{"formula": "Cu2V4O11 (110)", "sg": "C2/m, No. 12", "xc": "r2SCAN+U+rVV10", "remark": "perhaps lowered by a distortion", "specific surface energy [J m⁻²]": 0.60}
{"formula": "Os2B3", "sg": "P63/mmc", "case": "dilute Cu solute", "xc": "r²SCAN", "Cu solution enthalpy [eV]": 1.70, "heat of solution of copper at its solubility limit [eV]": 1.70, "lattice volume change per dissolved copper atom [Å^3]": -1.4, "heat of solution at saturation minus that from the element [eV]": 0.00}
{"formula": "FeB-type lanthanum monosilicide (110)", "sg": "Pnma, No. 62", "xc": "r2SCAN+rVV10", "specific surface energy [J m⁻²]": 1.10}
{"formula": "Zn5SbO7F", "sg": "Cm", "xc": "HSE06", "net magnetization [μ_B/atom]": 0.00}
{"formula": "Ca2HfTiO6", "sg": "P2_1/c, No. 14", "case": "V_O⁰ center, μ_O at the O-rich limit", "xc": "r2SCAN+U", "energy of formation [eV]": 6.83}
{"formula": "LiCuO2", "sg": "Cmcm, No. 63", "xc": "r2SCAN+U", "net magnetization [μ_B/atom]": 0.00}
{"formula": "LiAg4F5", "sg": "I4, No. 79", "case": "spin-unpolarized", "xc": "r²SCAN", "atomic volume [Å³ per atom]": 12.8}
{"formula": "Ti4Ir2B3C2", "sg": "P-3m1, No. 164", "case": "spin-unpolarized", "xc": "r²SCAN", "calculated density [g/cm3]": 9.03, "cohesive energy [eV/atom]": 6.89, "electronic DOS g(E_F) [per eV per atom]": 0.385}